Simulation summary

Compound & Symmetry & System & Theory & Result \\
\hline
BaMoO$_{3}$ & Pm-3m & same cell size and shape as BaPbO$_{3}$ & GGA-PBE & density of states within about 0.2 eV of the Fermi energy 0.526 states/eV per atom \\
CrN$_{2}$Ta & Pmm2 & - & GGA-PBE & density of states within about 0.2 eV of the Fermi energy 0.460 states/eV per atom; mean Fermi speed 2.541 10⁵ m/s \\
NSiVZr & R3m & - & GGA-PBEsol & density of states within about 0.2 eV of the Fermi energy 0.625 states/eV per atom; mean Fermi speed 3.319 10⁵ m/s \\
MoN$_{3}$Nb$_{2}$ & Immm & - & GGA-PBE & density of states within about 0.2 eV of the Fermi energy 0.582 states/eV per atom \\
TaMoS4 & - & sheet & RPBE & density of states within about 0.2 eV of the Fermi energy 0.449 states/eV per atom \\
TaZr2C2N & P3m1 & on the lattice of HfZr2C2N & GGA-PBE & density of states within about 0.2 eV of the Fermi energy 0.308 states/eV per atom \\
WC-type molybdenum phosphide & - & - & vdW-DF-cx & density of states within about 0.2 eV of the Fermi energy 0.386 states/eV per atom; mean Fermi speed 6.279 10⁵ m/s \\
FeNiPd & Imm2 & -3% axial strain in the [010] direction & r²SCAN & density of states within about 0.2 eV of the Fermi energy 0.522 states/eV per atom; mean Fermi speed 4.677 10⁵ m/s; spin polarisation of the electronic states near the Fermi level -49.54 %; maximum local spin moment 3.177 μB \\
HfTa3NbC5 & I4mm & +0.75% biaxial strain in the (100) plane & BLYP & density of states within about 0.2 eV of the Fermi energy 0.315 states/eV per atom \\
CTaW & P3m1 & - & GGA-PBE & density of states within about 0.2 eV of the Fermi energy 0.337 states/eV per atom; mean Fermi speed 6.568 10⁵ m/s \\
BiO$_{3}$Ti & R-3c & - & GGA-PBE & density of states within about 0.2 eV of the Fermi energy 0.530 states/eV per atom \\
CCu$_{3}$Te & Amm2 & - & GGA-PBE & density of states within about 0.2 eV of the Fermi energy 0.522 states/eV per atom \\